Simulation summary

| crystal | case | method | remark | result |
|---|---|---|---|---|
| initially clean Si(111)-(2×2) adatom–rest-atom surface after adsorption of 1.3 H atoms per nm² | 1.53 nm² slab cell | r2SCAN+rVV10 | this method missed its lab check on level shifts | vacuum-level shift ΔE_vac from the unmodified surface, with the slab-interior potential as reference -0.08 eV |
| H-covered 2×2 In0.5Ga0.5P(001) surface | reaction InCH3(g) + H* → InH(CH3)* (insertion in a surface bond) at a surface P atom, one hydrogen bonded to each dimer, in-plane cell area 1.28 nm² | ωB97M-V//r2SCAN+rVV10 | not checked against measurements; one random arrangement of the alloy | E_ads of the unreacted molecule (negative = bound) -0.72 eV; reaction energy from separated reactants to product -1.18 eV |
| *W(CO) → *W + *CO on W(110) | - | rev-vdW-DF2 | - | tungsten-carbon distance in the activated complex (bond being broken) 2.79 Å; ν‡ (magnitude of the imaginary frequency, fixed slab) 54 cm-1; total net Bader charge of the adsorbed species in the TS geometry -0.58 e; ZPE correction to Ea,fwd 0.00 eV |
| gas-phase reaction SiCl(CH3)3 + Si(NH2)(OSiH3)3 → Si(CH3)3(NH2) + SiCl(OSiH3)3 | second reactant: a molecular model of an amino group on oxide; surface modeled: silicon oxynitride | ωB97X-D3(BJ) | - | ΔSTS (298 K, 1 bar, singlet, step 1 of 2, vs. separated reactants) -231.5 J/(mol K); zero-point part of the activation enthalpy with respect to the separated reactants in step 1 of the 2-step singlet mechanism 13.8 kJ mol⁻¹ |